Calculated properties

Ge<sub>2</sub>Sb<sub>2</sub>Te<sub>5</sub> (GST) [P1, no. 1], P1 atomic arrangement with 56% mixed pairs / PBEsol0 / computed bandgap energy: 1.17 eV [experiment: Ge2Sb2Te5 (amorphous): optical gap = 0.7 eV (Tauc gap, r = 2, approximate, Tauc plot)]